Calculated properties

DFT (r2SCAN) run on Ba3Sc2MoO9 (P-3m1, trigonal) finished: position of the strongest Raman peak = 781 cm-1, % of total integrated Raman intensity in the dominant peak = 51, differential Raman cross section per unit volume of the strongest line = 710 ×10⁻⁹ per cm per sr, Raman scattering efficiency integrated over the whole spectrum = 1400 ×10⁻⁹ per cm per sr, mean optical dielectric constant = 4.82
r²SCAN+rVV10 and r²SCAN run on C2H10As2N2O4 (C2/c, monoclinic) finished: ν of the strongest IR band = 2647 cm-1, integrated IR intensity (strongest peak) = 6042 km/mol, IR intensity summed over all modes = 18472 km/mol, highest polar longitudinal optical phonon frequency = 3127 cm-1
hybrid DFT (HSE06) run on Bi2MgHfO6 (P21/c, monoclinic), O 1s finished: EB measured from E_VBM = 526.91 eV
DFT (r2SCAN) run on 15R-ZnS (remark: signs depend on the cell's orientation) finished: piezoelectric strain tensor component d15 = -3.4 pC/N, piezoelectric strain tensor component d22 = 0.2 pC/N, piezoelectric strain tensor component d31 = -1.1 pC/N, piezoelectric strain tensor component d33 = 1.8 pC/N
r²SCAN+U run on ZnNiPtO4 (Imma), at 600 K finished: frequency ω at which the normalized cumulative κL of 100 nm grains reaches 50% = 81 cm-1, frequency ω at which the normalized cumulative κL of 100 nm grains reaches 90% = 202 cm-1
DFT (r2SCAN) run on La2MgHfO6 (P21/c, monoclinic) finished: max. phonon frequency = 695 cm-1, mean phonon frequency = 311 cm-1, Debye characteristic temperature from the first moment of the phonon spectrum = 596 K, largest phonon band gap = 54 cm-1, zero-point energy (ZPE) = 57.8 meV atom⁻¹, cV(298 K) = 0.350 kJ/(kg K)
DFT (r2SCAN) run on YSb3O9 (P21/m, monoclinic), evaluated at temperature T = 600 K finished: intragrain lattice thermal conductivity along a for a grain size of 100 nm = 4.1 W/m-K, lattice thermal conductivity κL of an individual 100 nm crystallite along the b axis = 5.7 W/m-K, lattice thermal conductivity along the c axis within a single 100 nm grain = 3.8 W/m-K
r²SCAN+U run on TiVO4 (Pmn21, orthorhombic) finished: atomic volume = 11.3 Å³ per atom
DFT (r2SCAN) run on Li2In2SiS6 (Cc, monoclinic) finished: nb = 2.086, refractive index for light polarized at θ = 54° from z and φ = 0° from x = 2.164, refractive index for light polarized at θ = 36° from z and φ = 180° from x = 2.237
DFT (r2SCAN) run on BaAuO2 (C2/m, monoclinic) finished: max. phonon frequency = 632 cm-1, maximum longitudinal phonon frequency at the Gamma point = 632 cm-1, mean phonon frequency = 242 cm-1, Debye characteristic temperature from the first moment of the phonon spectrum = 465 K, largest phonon band gap = 29 cm-1, zero-point energy (ZPE) = 45.0 meV atom⁻¹
DFT (r2SCAN) run on β-Nb2C (P-31m), at 600 K finished: cubic force at classical thermal amplitudes (% of harmonic) = 16, four-phonon scattering as a percentage of all scattering of heat-carrying phonons = 17, coherence contribution to lattice thermal conductivity in percent = 1
r²SCAN+SOC run on Y6PdBr10 (P-1, triclinic), conduction electrons (remark: The undoped crystal's own electrons and holes change the coefficient by 10 μV/K or more up to 10¹⁹ per cm³ at 600 K and up to 10²⁰ at 900 K, and the second set's often at heavier doping and lower temperature too. Those values hang on the gap, and on giving electrons and holes the same relaxation time. r2SCAN usually makes a gap too narrow. HSE06 gives these bands a gap of 0.72 eV) finished: thermopower S with 1e+18 carriers/cm³ at 300 K = -519 μV/K, thermopower S with 1e+19 carriers/cm³ at 300 K = -326 μV/K, thermopower S with 1e+20 carriers/cm³ at 300 K = -164 μV/K, thermopower S with 1e+21 carriers/cm³ at 300 K = -48 μV/K